Simulation summary

* indium zinc oxide (amorphous, 1 In per 3 Zn), Zn atom (bonded to 4 O and 1 H; to 4 O without the defect; 1.83 Å from the defect) at interstitial H (charge -1; as H on metal; nearest metals Zn at 1.6 Å, Zn at 1.8 Å, Zn at 1.8 Å, Zn at 2.5 Å and Zn at 3.3 Å): LAK on r2SCAN geometries (remark: such values missed their lab check; a learned potential made the glass; usually not the lowest form at this charge) ⁶⁷Zn quadrupolar coupling constant C_Q 10.5 MHz
* gaseous Nb(OH)3, name: trihydroxoniobium: ωB97M-V//ωB97X-D3(BJ) (remark: a ground state's spin is unsure) singlet–triplet electronic energy gap (E<sub>T</sub> − E<sub>S</sub>) 0.15 eV